Computed values

When the band of the O-H stretch of OH bonded to Hf and Si (one mode per cell) at the reacting site after the step O-Hf(NEtMe)(OH)2* + H2O → O-Hf(OH)3* + HNEtMe (earlier: Hf(NEtMe)4 binds at O-H and loses NEtMe as HNEtMe, then H2O replaces the grafted group's NEtMe with OH, releasing HNEtMe (twice)) on α-cristobalite SiO2(101) with 4.9 single silanols per nm² (1.6 nm² cell) is calculated with rev-vdW-DF2 (remark: the product may have lower forms), the ⟨d⟩ of the stretching bonds is 0.979 angstrom.
We ran PBEsol on the band of the W-F stretch of F bonded to Ru and W (the higher in wavenumber of 2 such; one mode per cell) at the reacting site after the step WF6 → WF5* + F* on clean Ru(0001) (simulation cell of 1.0 nm²) (remark: the product may have lower forms) and found that its ⟨d⟩ of the stretching bonds is 2.024 angstrom.
When the band of the antisymmetric N-H stretch of weakly hydrogen-bonded NH2 bonded to Si (2 modes per cell) at the reacting site after the step N-MoF5* + NH3 → N-MoF4(NH2)* + HF (earlier: MoF6 binds at N-H and loses F as HF; one surface proton had also moved) on β-Si3N4(0001) surface terminated with 6.0 NH2 and 6.0 NH per nm² (simulation cell of 1.5 nm²) is calculated with rev-vdW-DF2 (remark: the product may have lower forms), the ⟨d⟩ of the stretching bonds is 1.020 angstrom.